DFT results

- CH3 on an amorphous SiO2 film surface with [OH] = 4.1 nm⁻², non-dissociative adsorption, θ = 0.69 nm⁻²: r2SCAN+rVV10 (remark: this method missed its lab check; one small patch, and a learned potential made the glass; the surface is metastable, as it has a lower form) adsorption energy (negative if bound) -0.13 eV
- GaCl3 adsorbed on bare α-Al2O3(0001), coverage 0.73 per nm², intact: rev-vdW-DF2//r2SCAN+rVV10 (remark: not checked against measurements; counts from the monomer, though the vapour can be largely dimers) adsorption energy (negative if bound) -4.22 eV
- Ru(EtCp)2 adsorbed on TiN(111), with a full layer of O in the places of the next N, coverage 0.68 per nm², intact: rev-vdW-DF2 (remark: not checked against measurements; an idealized termination; a bond of the surface opens) adsorption energy (negative if bound) -0.99 eV
- atomic F adsorbed on a-HfO2 with 6.7 OH nm⁻², adsorbate surface density 0.84 × 10¹⁸ m⁻²: rev-vdW-DF2//r2SCAN+rVV10 (remark: not checked against measurements; one small patch, and a learned potential made the glass) adsorption energy (negative if bound) -3.08 eV, adsorption energy with respect to 1/2 F2(g) -1.91 eV
- Ru(EtCp)2 adsorbed on Si0.5Ge0.5(100)-(2×1), with one H on each dimer atom, coverage 0.82 per nm², intact: rev-vdW-DF2//r2SCAN+rVV10 (remark: not checked against measurements; one random arrangement of the alloy) adsorption energy (negative if bound) -0.59 eV
- Al(Me-amd)Cl2 adsorbed on Al-terminated θ-CuAl2(001), Me-amd: N,N'-dimethylacetamidinate: rev-vdW-DF2 (remark: this method missed its lab check) adsorption energy E_ads (negative = bound) -1.90 eV, formation energy relative to Al(s), CH4(g), NH3(g), HCl(g) and H2(g) -0.96 eV
- MeCHO adsorbed on β-Si3N4(0001) with 6.0 F and 6.0 NH per nm², non-dissociative adsorption, θ = 0.67 nm⁻²: rev-vdW-DF2//r2SCAN+rVV10 (remark: not checked against measurements) adsorption energy (negative if bound) -0.45 eV
- SiCl4/AlN(10-10) with Al–F capping on every top Al and N–H capping on every top N, non-dissociative adsorption, θ = 1.08 nm⁻²: HSE06-D3//r2SCAN+rVV10 (remark: not checked against measurements) adsorption energy (negative if bound) -0.55 eV
- PtF5 adsorbed on Si-terminated PtSi(011) (axes b < a < c): r2SCAN+rVV10//rev-vdW-DF2 (remark: the same calculation in rev-vdW-DF2 missed its lab check; some starts fell apart, so it may be short-lived) adsorption energy E_ads (negative = bound) -7.06 eV, formation energy, ΔE_form, using solid Pt, HF gas and H2 gas as references 0.94 eV
- Si2H6 adspecies on the Si termination of C54 TiSi2(111): RPBE//rev-vdW-DF2 (remark: the same calculation in rev-vdW-DF2 missed its lab check; some starts fell apart, so it may be short-lived) adsorption energy E_ads (negative = bound) 0.21 eV, formation energy referenced to gas-phase SiH4 and H2 0.33 eV
- Hf(OiPr)4 adsorbed on 4H-SiC(0001), with one OH on each top Si atom, coverage 0.56 per nm², intact: rev-vdW-DF2//r2SCAN+rVV10 (remark: not checked against measurements; an idealized termination; counts from the monomer, though the vapour can be largely dimers) adsorption energy (negative if bound) -0.96 eV
- Cu(111) with adsorbed cyclo-CH2CH2CH2CH2CH2: optB88-vdW//rev-vdW-DF2 (remark: the same calculation in rev-vdW-DF2 missed its lab check) adsorption energy E_ads (negative = bound) -0.55 eV, formation energy referenced to gas-phase CH4 and H2 2.93 eV
- MoCl5 bound to hydroxylated monoclinic ZrO2(-111), areal density of bridging OH 4.5/nm², non-dissociative adsorption, θ = 0.75 nm⁻²: ωB97M-V//r2SCAN+rVV10 (remark: not checked against measurements; a bond of the surface opens) adsorption energy (negative if bound) -3.57 eV
- BCl3-adsorbed hydroxylated bixbyite Y2O3 (111) surface, 3.1 bridging OH groups/nm², non-dissociative adsorption, θ = 0.52 nm⁻²: ωB97M-V//r2SCAN+rVV10 (remark: not checked against measurements) adsorption energy (negative if bound) -3.60 eV
- Al(NMe2)3 adsorbed on Si(100)-(2×1), with one H on each dimer atom, non-dissociative adsorption, θ = 0.85 nm⁻²: r2SCAN+rVV10 (remark: not checked against measurements; counts from the monomer, though the vapour can be largely dimers; at best metastable, as a reacted form is lower in r2SCAN+rVV10) adsorption energy (negative if bound) -0.63 eV
- Mo((CH3)3CN)2(N(CH3)2)2 adsorbed on Si-terminated Mo3Si(110): rev-vdW-DF2 (remark: this method missed its lab check) adsorption energy E_ads (negative = bound) -3.11 eV, E_f (vs. Mo(s), CH4(g), NH3(g), H2(g)) 7.41 eV
- Co(iPr-dad)2 adsorbed on Si-terminated CoSi2(111) precovered with 4.0 I per nm², 1.49 nm² cell, iPr-dad: 1,4-diisopropyl-1,4-diazabutadiene: r2SCAN+rVV10//rev-vdW-DF2 (remark: the same calculation in rev-vdW-DF2 missed its lab check on clean surfaces) adsorption energy E_ads (negative = bound) -0.93 eV, change in adsorption energy relative to the clean surface (positive = weaker binding) 0.51 eV
- adsorbed MoCl4 on silicon-terminated MoSi2(10-11) (hexagonal polymorph): rev-vdW-DF2 (remark: this method missed its lab check; the surface itself rearranges; some starts fell apart, so it may be short-lived) adsorption energy E_ads (negative = bound) -2.53 eV, formation energy, ΔE_form, using solid Mo, HCl gas and H2 gas as references -3.00 eV
- Ru(dmbd)(CO)3 adsorbed on Ru(0001) precovered with 1.3 dmbd per nm², 1.59 nm² cell, dmbd: 2,3-dimethylbutadiene: optB88-vdW//rev-vdW-DF2 (remark: the same calculation in rev-vdW-DF2 missed its lab check on clean surfaces; a ligand is bound by another atom than usual) adsorption energy E_ads (negative = bound) -3.68 eV
- SiMe2(NMe2)2 adsorbed on bare rutile SnO2(110), coverage 0.78 per nm², intact: ωB97M-V//r2SCAN+rVV10 (remark: not checked against measurements; depends on the slab's thickness; at best metastable, as a reacted form is lower in r2SCAN+rVV10) adsorption energy (negative if bound) -2.57 eV
- RhCl(CO)2 adsorbed on NH-precovered Rh(111) with 6.0 NH per nm², simulation cell of 1.01 nm² in the surface plane: rev-vdW-DF2 (remark: this method missed its lab check on clean surfaces; the layer rearranges into a higher form than its reference, and a lower one may exist) adsorption energy E_ads (negative = bound) -3.15 eV, change in adsorption energy relative to the clean surface (positive = weaker binding) 0.43 eV
- CHF3 adsorbed on germanium (100)-(2×1) terminated with one H per dimer atom, non-dissociative adsorption, θ = 0.78 nm⁻²: RPBE-D3//r2SCAN+rVV10 (remark: not checked against measurements) adsorption energy (negative if bound) -0.13 eV
- AlH2(N(CH3)2) adsorbed on W(110): rev-vdW-DF2 (remark: this method missed its lab check) adsorption energy E_ads (negative = bound) -3.45 eV, E_f (vs. Al(s), CH4(g), NH3(g), H2(g)) -1.07 eV
- H2O adsorbed on fluorinated rutile GeO2(110) with 5.6 terminal and 5.6 bridging F per nm², non-dissociative adsorption, θ = 0.93 nm⁻²: HSE06-D3//r2SCAN+rVV10 (remark: not checked against measurements; depends on the slab's thickness) adsorption energy (negative if bound) -0.29 eV
- Co(0001) with adsorbed CH3NCH2: RPBE//rev-vdW-DF2 (remark: the same calculation in rev-vdW-DF2 missed its lab check) adsorption energy E_ads (negative = bound) -0.33 eV, formation energy w.r.t. CH4(g) + NH3(g) + H2(g) 2.98 eV
- Hf(OtBu)4 adsorbed on bare Cu2O(111), non-dissociative adsorption, θ = 0.81 nm⁻²: HSE06-D3//r2SCAN+rVV10 (remark: not checked against measurements) adsorption energy (negative if bound) -3.89 eV
- NiCp2 adsorbed on Ni/Si-terminated NiSi(111) precovered with 1.3 (Cp) per nm², 1.54 nm² cell: r2SCAN+rVV10//rev-vdW-DF2 (remark: the same calculation in rev-vdW-DF2 missed its lab check on clean surfaces) adsorption energy E_ads (negative = bound) -1.39 eV, change in adsorption energy relative to the clean surface (positive = weaker binding) 0.38 eV
- AlH2(acac) adsorbed on Ni(111), acac: acetylacetonate: r2SCAN+rVV10//rev-vdW-DF2 (remark: the same calculation in rev-vdW-DF2 missed its lab check; a bond is so stretched that an adsorbate may be little more than its pieces; a pose with a barely broken bond is lower; some starts fell apart, so it may be short-lived) adsorption energy E_ads (negative = bound) -2.49 eV, E_f (vs. Al(s), CH4(g), H2O(g), H2(g)) 2.44 eV
- BuOH adsorbed on diamond(100)-(2×1), with one H on each dimer atom, coverage 0.99 per nm², intact: rev-vdW-DF2//r2SCAN+rVV10 (remark: not checked against measurements) adsorption energy (negative if bound) -0.35 eV
- SiHF3 adsorbed on the Si-terminated NbSi2(10-12) surface: r2SCAN+rVV10//rev-vdW-DF2 (remark: the same calculation in rev-vdW-DF2 missed its lab check; some starts fell apart, so it may be short-lived) adsorption energy E_ads (negative = bound) -0.26 eV, formation energy w.r.t. HF(g) + SiH4(g) + H2(g) -4.41 eV
- GaCl3 on a free-standing MoS2 monolayer, non-dissociative adsorption, θ = 0.72 nm⁻²: rev-vdW-DF2//r2SCAN+rVV10 (remark: not checked against measurements; counts from the monomer, though the vapour can be largely dimers) adsorption energy (negative if bound) -0.60 eV
- HfI4(ads) on bare α-phase MoO3(010), non-dissociative adsorption, θ = 0.77 nm⁻²: r2SCAN+rVV10 (remark: not checked against measurements; the gap nearly closes, so it's sensitive to the cell and method; at best metastable, as a reacted form is lower in r2SCAN+rVV10) adsorption energy (negative if bound) -0.62 eV